{"formula": "BCo₂Pt", "sg": "Cmcm", "xc": "r2SCAN", "E_f [eV per atom]": -0.12}
{"formula": "Fe₂NiO₄", "sg": "I2₁2₁2₁", "measured": "Fe2NiO4 (trevorite, Fd-3m): formation enthalpy -258.1 kcal/mol, or -1.599 eV/atom", "xc": "HSE06", "E_f [eV per atom]": -1.70}
{"formula": "Cu₇O₃", "sg": "Pmmm", "xc": "r2SCAN", "E_f [eV per atom]": -0.43}
{"formula": "Hf₂Mg₂NNa₃O₆", "sg": "C2/m", "xc": "r2SCAN", "E_f [eV per atom]": -2.67}
{"formula": "ordered Hg₀.₂₅Cd₀.₇₅Te", "sg": "I-42m", "xc": "r2SCAN+rVV10", "E_f [eV per atom]": -0.43}
{"formula": "ordered Rb₀.₅Li₀.₅Cl", "sg": "P3₁21", "xc": "PBE0", "E_f [eV per atom]": -2.03}
{"formula": "F₁₃InZr₃", "sg": "P-3m1", "xc": "r2SCAN+rVV10", "E_f [eV per atom]": -3.78}
{"formula": "Cu₃GdO₃", "sg": "P2/c", "xc": "r2SCAN", "E_f [eV per atom]": -1.62}
{"formula": "Au₃P₂Y", "sg": "Cm", "xc": "r2SCAN+rVV10", "E_f [eV per atom]": -0.58}
{"formula": "Fe₃H₂₀Mg₅", "sg": "I-4", "xc": "PBEsol", "E_f [eV per atom]": -0.29}
{"formula": "Cs2AgI", "sg": "Fm-3m", "xc": "r2SCAN", "E_f [eV per atom]": -0.81}
{"formula": "ScGa2N3", "sg": "Cmc21", "xc": "r2SCAN", "E_f [eV per atom]": -1.03}